r²SCAN run on GaCo2B2 in Immm finished: bulk modulus B0 = 196 GPa
r²SCAN run on BTe in C2/m finished: bulk modulus B0 = 28 GPa
r²SCAN run on Th3CeO8 in Pmmm finished: bulk modulus B0 = 197 GPa
r²SCAN run on Pd2ThSi2 in I4/mmm finished: bulk modulus B0 = 155 GPa
r2SCAN+rVV10 run on La2Se3 in I-42d finished: bulk modulus B0 = 61 GPa
r²SCAN run on NbMn in Pm-3m finished: bulk modulus B0 = 232 GPa
GGA-PBEsol run on Cu3Pt5Li in P-3m1 finished: bulk modulus B0 = 213 GPa
r²SCAN run on W2BiSe3SBr2Cl in P-1 finished: bulk modulus B0 = 23 GPa
r²SCAN run on Cu5ZnGa2 in Pmm2 finished: bulk modulus B0 = 138 GPa
r2SCAN+rVV10 run on 3R-MoSe2 in R3m finished: bulk modulus B0 = 50 GPa; vs lab value: MoSe2 (P63/mmc): bulk modulus 45.7 GPa
r²SCAN run on MgPd2Ga in I4/mmm finished: bulk modulus B0 = 134 GPa
r²SCAN run on La2TaVO6 in P21/c finished: bulk modulus B0 = 167 GPa
r²SCAN run on ZnNiLa in Pnma finished: bulk modulus B0 = 72 GPa
r²SCAN run on TcY6CaSi8O28 in P1 finished: bulk modulus B0 = 108 GPa
r2SCAN+rVV10 run on GaIrMg2 in P63/mmc finished: bulk modulus B0 = 107 GPa
r2SCAN+U run on WO3 in R3c finished: bulk modulus B0 = 45 GPa; vs lab value: WO3 (P21/c): bulk modulus 27 GPa